Calculated properties

Within rev-vdW-DF2, TiOBr (space group Pmmn) is found to have a formation energy per atom of -2.39 eV per atom. Neutral interstitial B in linzhiite (iron disilicide) (pure-element reservoirs, 24-atom supercell) was studied in DFT (PBE), where its formation energy equals 2.65 eV. Within DFT (PBE), the (001) surface of elemental iron (Fe) (space group No. 225) (film 5.1 angstroms in thickness) (remark: doubtful) is found to have a density of states N(E) averaged over approximately E_F ± 0.2 eV of 2.813 states/eV per atom. The (010) surface of Ge3SSeTe (space group No. 8) (film 10.0 angstroms in thickness) was studied in DFT (PBE), where its surface energy equals 0.21 J/m^2. The (110) surface of CsCl-type PbLi (film 5.0 angstroms in thickness) was studied in DFT (PBE), where its surface energy equals 0.43 J/m^2. Within PET-OMAD-S (machine-learned potential), Ir on the Ru site in Ga4CuRu (space group No. 47) (substituted fraction x = 1/4) is found to have an energy of substitution of -0.45 eV. Within DFT (PBEsol), Au on the Rh site in B2 iron rhodium (substituted fraction x = 1/16) is found to have an energy of substitution of 0.64 eV. The (11-20) surface of CuPt-type In0.5Ga0.5As (film 8.4 angstroms in thickness) was studied in HSEsol, where its IP equals 5.36 eV. A 2D form of ordered BiSbSe0.5S1.5Te (space group No. 6) (2-layer) was studied in PBE+D3(BJ), where its electron band mass equals 0.12 m0. FeLaSr2O6 (space group No. 148) was studied in DFT (PBE), where its unit cell dimension a equals 5.950 Å and its unit-cell edge length c equals 13.93 Å. ordered In0.75Ga0.25Sb0.75P0.25 (space group No. 160) was studied in DFT (PBEsol), where its highest Γ-point phonon frequency of the simulation cell equals 281.9 1/cm and its ΔH_mix relative to In3GaP4 (P-43m) and In3GaSb4 (P-43m) equals 35.89 meV atom⁻¹. In4AlP4Sb (space group Cm) was studied in DFT (PBE), where its incompressibility equals 55 GPa. Within PBE+D3(BJ), HfSiTe (space group P4/nmm) is found to have a density of states N(E) averaged over approximately E_F ± 0.4 eV of 0.205 states/eV per atom. Within PET-OMat-S (machine-learned potential), the (001) surface of ScBN2 (space group No. 12) (film 14.6 angstroms in thickness) is found to have a surface energy of 0.46 J/m^2. A 2D form of In3TeSeS was studied in DFT (PBE) (remark: doubtful), where its CBM depth below vacuum equals 4.39 eV. The (11-20) surface of CuNi (space group No. 187) (film 4.9 angstroms in thickness) was studied in DFT (PBEsol), where its density of states N(E) averaged over approximately E_F ± 0.2 eV equals 1.233 states/eV per atom. calcium nitride chloride (Ca2NCl) (space group No. 166) was studied in HSE06 hybrid DFT, where its calculated width of the largest electronic gap close to E_F equals 3.464 eV and its calculated gap between the highest occupied and lowest unoccupied levels equals 3.464 eV. Within DFT-LDA, a neutral Sn monovacancy (site 2 of 2) in Sn2Cu3Au3 (space group No. 38) (32-atom supercell) is found to have a density of states N(E) averaged over approximately E_F ± 0.4 eV of 0.306 states/eV per atom. The (100) surface of NbReSi4 (space group C2/m) (15.8 Å film) was studied in DFT (PBE), where its surface energy equals 1.92 J/m^2. N substituting for O (site 3 of 4) in ZrHf3O8 (space group P2/m) (1 in 16) was studied in SevenNet-l3i5 (machine-learned potential), where its energy of substitution equals 5.35 eV. Within PET-MAD-S 1.6 (machine-learned potential), a 2D form of Sn2GeTe2Se4 is found to have a formation energy per atom of -0.18 eV per atom. The (11-20) surface of Na2BaS2 (space group No. 164) (film 9.1 angstroms in thickness) was studied in DFT (PBEsol), where its IP equals 4.39 eV. The (001) surface of rock-salt PbSe (space group Fm-3m) (6.2 Å film) was studied in r2SCAN meta-GGA, where its surface energy equals 0.17 J/m^2. Within HSE06@PBE, the (110) surface of Ga2Al2PN3 (space group Fmm2) (4.8 Å film) is found to have a calculated energy gap of 1.81 eV.